First-principles data

formula	symmetry	method	remark	total magnetic moment per atom [μB per atom]
Cs2CeCuF6	Fm-3m, no. 225	r2SCAN+U	the magnetic order is undecided	0.10
SrInSn	P63/mmc	DFT (r2SCAN)	-	0.00
polar orthorhombic HfO2	Pca2_1, no. 29	PBE0	-	0.00
Hg11Te9	P3m1, no. 156	DFT (r2SCAN)	-	0.00
Ra2MgReO6	Fm-3m	DFT (r2SCAN)	-	0.10
LiTbMgHg4	I-4m2, no. 119	DFT-PBEsol	4f moments left out	0.00
PbMnSi2O6	C2/c, no. 15	r2SCAN+U	-	0.00
Rb2Al2Sb2O7	P-3m1, no. 164	DFT (r2SCAN)	-	0.00
InPO3	P-43m	DFT-PBE	-	0.00
Cs6AlSb3	P21/m	r2SCAN+rVV10	-	0.00
A15 V3Pt	-	DFT-PBE	-	0.00
FeAsO4	Cmcm, no. 63	r2SCANh	-	0.00
K2CaSnO4	P2/m	DFT (r2SCAN)	-	0.00
BaCu6O8	Cmmm	DFT (r2SCAN)	-	0.00
Li4Ag2In	C2/m	r2SCAN+rVV10	-	0.00
PaUMo2B6	P-6m2, no. 187	DFT-PBE	-	0.00
Sr(OH)2·H2O	Cm	r2SCAN+rVV10	-	0.00
CuIn3P2Te2	P-4m2, no. 115	DFT (r2SCAN)	-	0.00
Zr3Ni2PtGa3	P-62m, no. 189	DFT (r2SCAN)	-	0.00
ordered Ge0.5Si0.5H3	R3m, no. 160	r2SCAN+D4	-	0.00
Co2PdPt	P4/mmm, no. 123	DFT (r2SCAN)	-	1.25
orthorhombic KSCN	-	r2SCAN+rVV10	-	0.00
TlCu2VS4	P-42m, no. 111	DFT (r2SCAN)	-	0.00
MnPO4	C2/c, no. 15	r2SCAN+U	-	0.67
MnO	Pmn21	r2SCAN+U	-	0.00
Ca5V2N6	C2/m	r2SCAN+rVV10	-	0.00
Cs5TlTe3	Cm	DFT-PBE	-	0.00
MAX-phase Zr2InN	-	DFT (r2SCAN)	-	0.00
NaLuO2	P6_3/mmc, no. 194	DFT-PBE	-	0.00
Cs3NaPb8O18	C2/m, no. 12	r2SCAN+rVV10	-	0.00
YAuSi	P63/mmc	DFT-PBE	-	0.00
ZrNbBe4	F-43m, no. 216	DFT (r2SCAN)	-	0.00